Relaxed structures from a DFT study of these cases:
- an O vacancy with added F near the interface of monoclinic HfO2(001) on amorphous SiO2
- an O vacancy near the interface of monoclinic HfO2(001) on amorphous SiO2

They can include metastable forms and reference structures, such as a clean host or a free molecule. Learned potentials proposed many of the starting structures, and made any amorphous part.

A periodic cell (FHf50O177Si39, charge -1), relaxed in r2SCAN:
267
Lattice="11.4649 0 0 0.1224 11.5557 0 0 0 26.6217" pbc="T T T"
O 10.505 1.838 0.103
O 0.539 4.091 0.055
O 2.887 8.653 0.099
O 7.942 8.836 0.108
O 3.46 11.328 0.081
O 1.177 6.742 0.198
O 6.171 4.173 0.288
O 2.791 2.304 0.51
O 9.656 5.31 0.528
O 0.595 9.324 0.524
O 7.464 0.234 0.666
Hf 5.682 11.409 0.711
O 5.453 7.006 0.793
Hf 3.537 6.788 0.978
Hf 9.999 9.033 0.982
Hf 0.793 2.25 1.225
Hf 7.77 4.502 1.24
Hf 9.138 0.802 1.421
Hf 4.751 3.206 1.391
Hf 0.149 5.6 1.591
Hf 2.423 10.117 1.556
O 3.616 4.893 1.732
Hf 6.834 7.991 1.688
O 1.201 0.329 1.765
O 8.316 2.695 1.792
O 5.861 9.726 1.881
O 10.636 7.367 1.989
O 5.501 1.46 2.37
O 10.149 10.704 2.399
O 0.935 3.789 2.541
O 7.772 6.175 2.465
O 3.313 8.377 2.571
O 10.831 1.772 2.738
O 8.626 8.692 2.719
O 6.307 4.039 2.808
O 1.718 6.301 2.794
O 3.89 10.994 2.757
O 3.583 2.877 3.24
O 8.197 0.599 3.334
O 10.383 5.155 3.261
O 1.278 9.768 3.28
O 5.933 7.612 3.522
Hf 0.23 0.027 3.658
Hf 7.165 2.325 3.702
Hf 2.643 4.638 3.697
Hf 9.513 6.996 3.719
Hf 4.857 9.372 3.756
Hf 4.002 1.07 4.039
Hf 1.799 7.956 4.138
Hf 8.678 10.311 4.115
Hf 10.884 3.372 4.168
Hf 6.345 5.699 4.182
O 1.958 0.82 4.388
O 4.342 5.434 4.446
O 6.664 10.091 4.434
O 8.874 3.129 4.455
O 11.249 7.608 4.537
O 5.902 1.331 5.048
O 10.575 10.574 5.047
O 1.344 3.667 5.092
O 8.255 5.946 5.121
O 3.676 8.277 5.161
O 11.166 1.488 5.326
O 4.382 10.755 5.339
O 6.615 3.801 5.364
O 2.088 6.115 5.394
O 8.963 8.405 5.356
O 3.622 2.044 5.911
O 1.387 8.987 5.928
O 10.532 4.335 6.024
O 8.311 11.198 5.999
O 5.984 6.574 6.063
Hf 1.615 1.757 6.281
Hf 10.862 8.667 6.336
Hf 6.291 10.978 6.315
Hf 8.498 4.062 6.36
Hf 3.951 6.385 6.376
Hf 9.923 0.437 6.717
Hf 5.35 2.767 6.728
Hf 0.812 5.113 6.787
Hf 7.724 7.362 6.793
Hf 3.122 9.691 6.757
O 8.821 2.151 6.964
O 6.677 9.106 7.049
O 2.131 11.469 7.027
O 4.361 4.539 7.099
O 11.313 6.891 7.18
O 6.247 1.061 7.679
O 1.676 3.366 7.694
O 10.914 10.289 7.658
O 8.611 5.666 7.77
O 4.019 7.985 7.759
O 0.104 1.326 7.926
O 4.801 10.556 7.926
O 7.003 3.662 7.964
O 2.485 5.957 8.016
O 9.36 8.226 8.015
O 2.048 9.353 8.531
O 8.974 0.182 8.623
O 4.318 2.464 8.55
O 11.372 4.869 8.671
O 6.691 7.059 8.681
Hf 7.963 1.924 8.902
Hf 5.67 8.826 8.932
Hf 1.086 11.155 8.903
Hf 3.338 4.236 8.966
Hf 10.261 6.564 9.053
Hf 4.763 0.636 9.314
Hf 0.174 2.951 9.305
O 9.603 3.053 9.321
Hf 7.109 5.218 9.421
Hf 9.402 9.843 9.391
Hf 2.509 7.588 9.46
O 2.735 0.316 9.63
O 7.385 9.614 9.634
O 5.091 4.935 9.829
O 0.541 7.194 9.893
O 11.295 10.152 10.24
O 6.668 0.855 10.273
O 2.072 3.209 10.296
O 8.961 5.515 10.412
O 4.455 7.747 10.39
O 0.459 1.032 10.538
O 7.322 3.338 10.529
O 5.125 10.25 10.504
O 2.828 5.633 10.627
O 9.706 7.965 10.713
O 4.394 1.602 11.106
F 9.397 1.598 11.147
O 2.129 8.836 11.126
O 11.275 3.789 11.245
O 8.98 10.712 11.226
Hf 2.348 1.236 11.479
Hf 9.238 3.693 11.453
O 6.716 6.06 11.501
Hf 4.725 5.933 11.619
Hf 7.043 10.42 11.602
Hf 0.128 8.284 11.724
Hf 6.281 2.143 11.884
Hf 3.865 9.485 11.911
Hf 10.712 11.537 11.903
Hf 1.589 4.576 12.02
Hf 8.418 7.004 12.311
O 7.374 8.646 12.276
O 2.969 11.152 12.327
O 5.122 3.82 12.552
O 1.462 6.876 12.582
O 2.596 2.883 12.825
O 11.028 9.82 12.774
O 7.158 0.53 12.928
O 8.021 2.765 12.937
O 9.326 4.952 13.014
O 4.025 7.7 12.982
O 5.413 10.434 13.111
O 0.604 0.698 13.203
O 3.301 5.383 13.248
O 10.478 7.066 13.151
Si 4.055 3.055 13.54
O 4.823 1.556 13.644
O 0.449 4.755 13.606
Si 2.733 6.881 13.575
Si 8.536 1.311 13.686
Si 10.562 5.566 13.887
O 8.049 6.899 14.308
O 1.61 9.848 14.286
Si 5.184 11.554 14.261
Si 0.816 11.304 14.506
O 3.869 3.495 15.044
O 2.345 7.413 15.06
O 3.925 11.005 15.083
O 10.837 10.994 15.204
O 8.164 1.626 15.304
O 6.122 0.162 15.455
O 10.383 5.349 15.491
Si 1.619 8.792 15.527
O 8.972 9.067 15.484
O 1.554 0.449 15.717
Si 8.207 7.636 15.709
O 11.538 8.563 15.922
Si 10.355 9.686 16.02
Si 6.878 1.348 16.243
Si 2.906 11.119 16.308
O 5.955 2.694 16.445
O 6.756 7.865 16.373
Si 4.581 3.558 16.477
O 2.415 9.604 16.702
O 4.761 5.139 16.768
O 8.997 6.861 16.934
Si 10.221 5.815 17.027
O 3.49 2.975 17.512
O 0.119 6.525 17.543
O 3.428 0.31 17.581
O 4.566 7.695 17.634
O 10.165 10.103 17.557
O 7.168 0.778 17.742
Si 6.079 8.301 17.755
Si 4.182 6.137 17.908
O 6.302 9.885 17.882
O 2.599 5.997 18.098
O 9.977 4.651 18.18
Si 3.065 1.685 18.365
O 1.485 1.69 18.678
Si 1.169 6.337 18.744
Si 7.001 11.072 18.732
O 6.656 7.66 19.148
Si 10.021 10.52 19.089
O 4.94 5.657 19.256
O 10.729 0.323 19.356
O 8.432 10.676 19.41
Si 10.68 4.343 19.641
O 1.268 7.681 19.623
O 3.956 1.743 19.698
O 0.638 5.123 19.675
Si 0.345 1.43 19.8
O 10.96 2.788 19.944
O 5.908 11.362 19.89
Si 6.127 6.418 20.035
O 10.705 9.373 20.016
O 7.361 5.429 20.308
Si 0.705 8.883 20.516
O 1.804 10.088 20.453
Si 4.79 0.787 20.688
O 9.783 4.846 20.898
O 1.124 0.968 21.17
O 5.81 1.711 21.525
Si 8.32 5.003 21.536
O 5.47 6.825 21.474
Si 2.16 11.225 21.57
O 3.76 11.554 21.553
O 5.218 4.199 21.99
O 7.745 3.584 22.137
O 0.573 8.435 22.072
Si 6.24 3 22.373
Si 5.038 5.708 22.566
O 8.297 6.186 22.673
O 1.687 10.609 23.015
O 3.551 5.845 23.118
Si 0.74 9.321 23.414
O 6.075 2.485 23.909
O 6.013 5.837 23.852
O 10.759 9.794 23.94
Si 7.407 6.609 23.983
O 10.144 0.695 24.323
O 7.124 8.174 24.25
O 11.242 2.988 24.418
O 1.724 4.677 24.369
O 8.276 10.423 24.501
O 3.547 1.444 24.589
Si 3.23 5.188 24.577
O 1.343 8.417 24.606
O 10.725 5.51 24.756
Si 9.81 10.763 24.8
Si 4.824 2.441 24.913
O 4.158 3.902 24.941
Si 0.341 4.362 25.068
Si 11.102 1.609 25.205
O 8.163 6.03 25.299
Si 7.274 9.419 25.301
O 1.139 1.067 25.654
O 3.459 6.238 25.723
O 5.946 10.21 25.725
Si 9.702 6.227 25.779
Si 2.769 1.1 25.975
O 10.149 7.739 25.997
Si 1.386 8.23 26.205
O 5.236 1.836 26.379
O 9.983 10.768 26.415

A periodic cell (FHf50O177Si39, charge +1), relaxed in r2SCAN:
267
Lattice="11.4649 0 0 0.1224 11.5557 0 0 0 26.6217" pbc="T T T"
O 0.539 4.078 0.008
O 2.883 8.64 0.048
O 10.471 1.846 0.059
O 7.942 8.857 0.104
O 3.436 11.311 0.06
O 1.196 6.718 0.183
O 6.115 4.156 0.266
O 2.768 2.288 0.482
O 9.653 5.272 0.536
O 0.586 9.298 0.476
O 7.438 0.257 0.601
O 5.489 7.008 0.707
Hf 5.664 11.405 0.658
Hf 3.576 6.779 0.872
Hf 9.996 9.015 0.947
Hf 0.765 2.234 1.174
Hf 7.731 4.498 1.195
Hf 4.701 3.187 1.343
Hf 9.116 0.791 1.363
Hf 0.138 5.581 1.55
Hf 2.403 10.094 1.51
O 1.179 0.308 1.735
O 3.599 4.912 1.713
Hf 6.834 7.989 1.656
O 8.288 2.693 1.768
O 5.856 9.724 1.863
O 10.636 7.356 1.978
O 5.468 1.454 2.333
O 7.755 6.163 2.44
O 10.126 10.693 2.371
O 0.912 3.771 2.504
O 3.292 8.351 2.528
O 10.805 1.754 2.698
O 8.62 8.669 2.714
O 3.86 10.971 2.735
O 6.29 4.033 2.794
O 1.658 6.273 2.814
O 3.542 2.861 3.197
O 10.348 5.133 3.227
O 1.253 9.741 3.245
O 8.147 0.567 3.267
O 5.888 7.577 3.471
Hf 0.212 0.005 3.606
Hf 7.146 2.305 3.648
Hf 2.624 4.628 3.655
Hf 9.507 6.974 3.687
Hf 4.838 9.351 3.705
Hf 3.981 1.058 3.982
Hf 10.859 3.359 4.109
Hf 6.331 5.689 4.142
Hf 1.779 7.936 4.09
Hf 8.671 10.307 4.067
O 1.939 0.802 4.362
O 6.657 10.034 4.427
O 8.853 3.067 4.46
O 4.329 5.391 4.452
O 11.233 7.585 4.536
O 5.871 1.316 5.005
O 10.552 10.563 5.016
O 1.314 3.646 5.064
O 8.232 5.933 5.099
O 3.657 8.25 5.13
O 11.148 1.48 5.29
O 4.372 10.732 5.308
O 6.604 3.786 5.373
O 2.07 6.086 5.395
O 8.96 8.387 5.384
O 3.6 2.055 5.869
O 1.372 8.973 5.902
O 8.285 11.278 5.923
O 10.507 4.359 5.951
O 5.974 6.587 6.04
Hf 1.598 1.754 6.223
Hf 8.488 4.066 6.318
Hf 3.943 6.352 6.337
Hf 10.866 8.625 6.317
Hf 6.282 10.957 6.26
Hf 9.907 0.448 6.649
Hf 5.319 2.745 6.679
Hf 0.781 5.074 6.74
Hf 3.123 9.662 6.696
Hf 7.716 7.335 6.774
O 2.132 11.452 6.986
O 8.918 2.231 7.067
O 4.38 4.534 7.125
O 6.713 9.106 7.064
O 11.279 6.841 7.18
O 6.221 1.054 7.632
O 10.87 10.301 7.617
O 1.661 3.359 7.677
O 4.021 7.958 7.738
O 8.588 5.645 7.765
O 0.103 1.311 7.888
O 4.794 10.527 7.896
O 6.997 3.64 8.018
O 2.467 5.918 8.012
O 9.365 8.193 8.097
O 8.865 0.148 8.513
O 4.285 2.435 8.517
O 2.039 9.323 8.478
O 11.199 4.733 8.614
O 6.672 7.021 8.693
Hf 1.113 11.13 8.801
Hf 7.892 1.914 8.892
Hf 3.328 4.203 8.945
Hf 5.673 8.804 8.906
Hf 10.248 6.494 9.055
Hf 4.745 0.605 9.253
Hf 0.184 2.889 9.3
Hf 9.356 9.918 9.275
Hf 7.052 5.19 9.437
Hf 2.557 7.556 9.379
O 2.726 0.281 9.595
O 7.406 9.567 9.632
O 9.63 2.606 9.726
O 0.562 7.181 9.778
O 5.059 4.884 9.891
O 6.628 0.856 10.227
O 11.275 10.081 10.176
O 2.028 3.168 10.274
O 8.911 5.383 10.403
O 4.469 7.72 10.386
O 0.447 0.957 10.471
O 5.144 10.233 10.474
O 7.35 3.286 10.629
O 2.776 5.623 10.654
O 9.81 7.686 10.95
O 4.356 1.6 11.061
O 2.168 8.803 11.055
O 8.972 10.886 11.133
O 11.26 3.868 11.224
Hf 2.329 1.171 11.46
Hf 9.253 3.663 11.507
Hf 0.251 8.333 11.542
O 6.669 6.055 11.599
Hf 7.023 10.432 11.552
Hf 4.634 5.905 11.677
Hf 10.783 11.417 11.775
Hf 6.127 2.142 11.876
Hf 3.924 9.444 11.924
Hf 1.557 4.503 12.011
F 9.629 1.652 12.217
O 7.467 8.664 12.23
Hf 8.358 6.969 12.315
O 3.015 11.101 12.284
O 4.993 3.878 12.586
O 1.159 6.892 12.706
O 10.985 9.723 12.714
O 2.561 2.819 12.76
O 6.79 0.515 12.867
O 3.843 7.647 12.959
O 0.663 0.644 13.071
O 9.624 5.088 13.054
O 5.465 10.246 13.104
O 7.714 3.056 13.239
O 3.13 5.389 13.255
O 4.827 1.632 13.624
Si 3.959 3.041 13.572
Si 2.538 6.871 13.605
O 0.646 4.497 13.784
Si 5.434 0.061 14.076
O 1.625 9.836 14.239
Si 10.616 4.541 14.267
O 8.507 7.111 14.309
Si 0.946 11.344 14.435
Si 8.532 2.647 14.515
O 10.067 2.969 14.461
O 4.276 11.143 15.012
O 3.598 3.416 15.061
O 2.239 7.421 15.098
O 10.926 11.162 15.107
O 6.451 0.322 15.352
O 1.783 0.481 15.547
Si 1.707 8.886 15.572
O 10.442 5.101 15.749
O 9.119 9.28 15.664
Si 8.501 7.776 15.772
O 8.02 2.216 15.924
Si 10.484 9.98 16.145
O 0.213 8.864 16.19
Si 3.183 11.199 16.153
O 7.003 7.823 16.377
Si 6.651 1.435 16.481
Si 4.236 3.542 16.526
O 5.573 2.626 16.568
O 2.716 9.678 16.561
O 4.529 5.115 16.683
O 9.332 7 16.952
Si 10.42 5.838 17.187
O 3.57 0.411 17.473
O 0.414 6.441 17.523
O 3.169 3.026 17.614
O 4.746 7.64 17.575
O 10.277 10.641 17.59
Si 6.244 8.259 17.73
O 6.368 9.857 17.849
O 6.943 0.819 17.925
Si 4.316 6.117 17.934
Si 3.017 1.618 18.404
O 10.075 4.835 18.436
O 2.809 6.064 18.444
O 1.475 1.363 18.782
Si 6.932 11.017 18.823
Si 1.321 6.458 18.864
O 5.302 5.534 19.073
O 6.825 7.655 19.137
Si 10.012 10.72 19.178
O 8.406 10.704 19.43
O 1.338 7.914 19.529
O 10.581 0.509 19.736
O 3.984 1.685 19.684
Si 10.834 4.489 19.86
O 0.707 5.397 19.914
O 10.726 9.475 19.93
Si 0.388 1.471 19.985
O 11.262 2.955 19.991
Si 6.321 6.376 19.995
O 5.819 11.188 19.979
O 7.575 5.457 20.374
Si 0.721 9.033 20.486
O 1.786 10.263 20.506
Si 4.8 0.753 20.723
O 9.923 4.807 21.155
O 1.167 1.089 21.374
O 5.907 1.684 21.44
O 5.503 6.752 21.36
O 3.657 0.07 21.675
Si 8.417 4.986 21.668
Si 2.18 11.311 21.696
O 5.256 4.154 21.918
O 0.56 8.511 22.017
O 7.78 3.569 22.201
Si 6.272 2.964 22.339
Si 5.053 5.665 22.477
O 8.34 6.165 22.797
O 3.555 5.8 23.012
O 1.704 10.612 23.101
Si 0.733 9.318 23.408
O 5.984 5.811 23.798
O 6.028 2.431 23.858
Si 7.366 6.574 24.041
O 10.754 9.776 23.951
O 10.12 0.685 24.291
O 1.679 4.744 24.309
O 7.091 8.139 24.285
O 11.261 2.97 24.367
Si 3.213 5.18 24.481
O 8.261 10.402 24.478
O 3.499 1.411 24.552
O 1.316 8.351 24.565
O 10.65 5.462 24.738
Si 9.792 10.755 24.778
Si 4.776 2.413 24.855
O 4.103 3.872 24.868
Si 0.322 4.357 25.02
Si 11.081 1.604 25.163
Si 7.261 9.41 25.288
O 8.081 5.993 25.393
O 3.479 6.227 25.632
O 1.107 1.055 25.655
O 5.925 10.193 25.704
Si 9.657 6.183 25.783
Si 2.742 1.079 25.947
O 10.116 7.693 25.995
Si 1.382 8.199 26.163
O 5.19 1.821 26.332
O 9.965 10.768 26.399

A periodic cell (FHf50O177Si39, charge -1), relaxed in r2SCAN:
267
Lattice="11.4649 0 0 0.1224 11.5557 0 0 0 26.6217" pbc="T T T"
O 0.531 4.079 0.041
O 10.487 1.825 0.082
O 2.877 8.645 0.071
O 7.936 8.85 0.125
O 3.448 11.315 0.079
O 1.183 6.721 0.201
O 6.119 4.168 0.279
O 2.768 2.291 0.496
O 0.584 9.297 0.503
O 7.454 0.238 0.646
O 9.648 5.283 0.557
Hf 5.67 11.413 0.695
O 5.464 7.006 0.766
Hf 3.548 6.784 0.932
Hf 9.987 9.026 0.976
Hf 0.77 2.241 1.212
Hf 7.724 4.508 1.224
Hf 9.118 0.809 1.411
Hf 4.708 3.199 1.377
Hf 2.399 10.102 1.54
Hf 0.13 5.592 1.589
O 3.584 4.903 1.722
Hf 6.82 7.997 1.695
O 1.176 0.319 1.754
O 8.284 2.701 1.778
O 5.835 9.729 1.873
O 10.617 7.362 1.991
O 5.468 1.456 2.353
O 10.119 10.703 2.382
O 0.906 3.78 2.532
O 7.747 6.172 2.464
O 3.284 8.364 2.551
O 10.803 1.767 2.727
O 8.607 8.687 2.737
O 6.275 4.042 2.801
O 1.67 6.29 2.817
O 3.85 10.984 2.757
O 3.545 2.875 3.224
O 8.168 0.598 3.323
O 10.363 5.157 3.27
O 1.246 9.758 3.264
O 5.898 7.607 3.514
Hf 0.202 0.019 3.646
Hf 7.133 2.326 3.69
Hf 2.61 4.638 3.694
Hf 9.493 6.993 3.726
Hf 4.823 9.371 3.748
Hf 3.965 1.068 4.025
Hf 1.766 7.952 4.13
Hf 8.648 10.316 4.116
Hf 10.85 3.37 4.16
Hf 6.317 5.699 4.18
O 1.919 0.819 4.381
O 4.311 5.43 4.447
O 6.633 10.088 4.43
O 8.839 3.125 4.451
O 11.216 7.614 4.545
O 5.862 1.333 5.029
O 10.539 10.585 5.038
O 1.307 3.67 5.087
O 8.224 5.949 5.124
O 3.638 8.28 5.15
O 11.132 1.496 5.323
O 4.348 10.759 5.328
O 6.581 3.802 5.361
O 2.054 6.114 5.403
O 8.941 8.405 5.396
O 3.579 2.05 5.892
O 1.347 8.99 5.919
O 10.494 4.332 6.017
O 8.273 11.215 5.998
O 5.958 6.568 6.068
Hf 1.576 1.764 6.277
Hf 6.251 10.975 6.31
Hf 8.46 4.074 6.357
Hf 3.92 6.374 6.37
Hf 10.837 8.655 6.355
Hf 9.885 0.463 6.702
Hf 5.303 2.765 6.712
Hf 3.082 9.701 6.744
Hf 0.766 5.11 6.787
Hf 7.695 7.354 6.816
O 8.797 2.181 6.985
O 6.636 9.095 7.035
O 2.085 11.476 7.02
O 4.318 4.536 7.102
O 11.245 6.87 7.18
O 6.196 1.067 7.656
O 1.624 3.364 7.696
O 3.981 7.983 7.747
O 10.849 10.307 7.652
O 8.573 5.655 7.786
O 0.06 1.328 7.931
O 4.756 10.553 7.912
O 6.946 3.666 7.972
O 2.448 5.946 8.016
O 9.333 8.218 8.11
O 4.253 2.459 8.525
O 2.002 9.356 8.502
O 8.935 0.22 8.621
O 11.311 4.849 8.678
O 6.658 7.057 8.703
Hf 7.89 1.959 8.917
Hf 5.631 8.821 8.922
Hf 1.042 11.159 8.899
Hf 3.276 4.218 8.97
Hf 10.225 6.531 9.103
Hf 4.708 0.641 9.306
Hf 0.118 2.932 9.332
O 9.554 3.014 9.416
Hf 7.025 5.196 9.446
Hf 2.507 7.589 9.415
Hf 9.347 9.932 9.352
O 2.668 0.307 9.624
O 7.353 9.657 9.56
O 5.001 4.935 9.844
O 0.522 7.244 9.813
O 6.611 0.886 10.235
O 11.251 10.114 10.233
O 2.01 3.188 10.307
O 8.861 5.485 10.441
O 4.431 7.734 10.378
O 7.281 3.345 10.547
O 5.09 10.253 10.478
O 0.37 1.002 10.568
O 2.715 5.646 10.665
O 9.772 7.778 10.947
O 4.306 1.617 11.071
O 2.144 8.847 11.063
O 8.932 10.695 11.232
F 9.341 1.597 11.277
O 11.22 3.826 11.255
Hf 2.281 1.19 11.499
Hf 9.183 3.675 11.541
O 6.617 5.993 11.564
Hf 0.207 8.444 11.584
Hf 6.971 10.391 11.55
Hf 4.596 5.912 11.668
Hf 6.164 2.159 11.895
Hf 3.899 9.459 11.943
Hf 1.517 4.505 12.041
Hf 10.602 11.545 12.042
O 7.265 8.558 12.108
Hf 8.311 6.939 12.251
O 2.998 11.122 12.312
O 4.972 3.884 12.556
O 6.666 0.443 12.831
O 2.522 2.837 12.833
O 1.154 7.038 12.762
O 10.944 9.771 12.814
O 3.855 7.632 12.936
O 7.856 2.763 12.988
O 9.512 5.165 13.007
O 0.662 0.639 13.172
O 3.085 5.401 13.246
O 5.408 10.177 13.154
O 4.803 1.629 13.628
Si 3.97 3.046 13.569
Si 2.539 6.896 13.607
O 10.16 2.866 13.781
O 0.546 4.688 13.758
Si 8.899 1.739 13.954
Si 5.407 0.038 14.067
Si 10.489 4.421 14.141
O 8.401 7.134 14.247
O 1.692 9.827 14.29
Si 0.989 11.321 14.515
O 4.261 11.151 15.042
O 3.756 3.504 15.067
O 2.373 7.416 15.134
O 6.439 0.263 15.32
O 11.029 11.067 15.264
O 8.321 1.982 15.52
O 1.813 0.492 15.621
Si 1.794 8.858 15.607
O 10.271 4.681 15.721
Si 8.503 7.677 15.742
O 9.205 9.143 15.692
Si 6.963 1.463 16.244
O 0.304 8.719 16.213
Si 10.566 9.825 16.19
Si 3.213 11.209 16.213
O 5.901 2.712 16.407
O 7.047 7.783 16.436
Si 4.534 3.577 16.471
O 2.744 9.687 16.629
O 4.742 5.165 16.706
O 9.325 6.767 16.828
Si 10.353 5.555 17.075
O 0.362 6.174 17.368
O 3.602 0.406 17.548
O 3.49 3.048 17.587
O 4.773 7.702 17.594
O 7.169 0.858 17.748
O 10.342 10.386 17.668
Si 6.285 8.295 17.751
O 6.477 9.887 17.821
Si 4.33 6.169 17.903
O 2.774 6.125 18.275
Si 3.131 1.703 18.392
O 10.04 4.658 18.42
O 1.551 1.608 18.724
Si 1.252 6.364 18.706
Si 7.047 11.122 18.699
O 5.187 5.626 19.167
O 6.806 7.699 19.192
Si 10.064 10.694 19.207
O 1.111 7.819 19.393
O 8.464 10.792 19.437
O 10.717 0.497 19.587
O 3.991 1.75 19.751
Si 10.823 4.421 19.845
O 0.724 5.293 19.802
O 5.911 11.335 19.832
Si 0.474 1.482 19.932
Si 6.277 6.425 20.039
O 10.701 9.516 20.122
O 11.242 2.906 20.153
O 7.522 5.47 20.379
O 1.855 10.094 20.446
Si 0.707 8.932 20.473
Si 4.851 0.764 20.688
O 9.907 4.856 21.112
O 1.272 0.969 21.266
O 5.514 6.786 21.442
O 5.908 1.671 21.509
Si 8.404 5.007 21.648
Si 2.26 11.182 21.599
O 3.862 11.497 21.575
O 5.256 4.163 21.948
O 0.635 8.395 22.013
O 7.784 3.584 22.195
Si 6.279 2.975 22.367
Si 5.057 5.669 22.524
O 8.329 6.177 22.791
O 1.771 10.528 23.024
O 3.559 5.804 23.06
Si 0.774 9.264 23.377
O 5.995 5.794 23.842
O 6.053 2.469 23.9
O 10.797 9.776 23.89
Si 7.372 6.578 24.053
O 10.145 0.668 24.299
O 1.683 4.735 24.346
O 7.077 8.138 24.305
O 11.261 2.964 24.402
Si 3.213 5.186 24.531
O 8.299 10.364 24.472
O 3.525 1.417 24.576
O 1.323 8.343 24.585
O 10.657 5.462 24.763
Si 9.832 10.723 24.765
Si 4.795 2.426 24.892
O 4.106 3.878 24.905
Si 0.321 4.353 25.056
Si 11.094 1.586 25.187
Si 7.274 9.413 25.307
O 8.097 5.998 25.395
O 1.124 1.036 25.649
O 3.472 6.235 25.677
O 5.953 10.224 25.71
Si 9.665 6.194 25.805
Si 2.752 1.08 25.966
O 10.119 7.707 26
Si 1.378 8.203 26.187
O 5.206 1.83 26.363
O 9.992 10.737 26.382
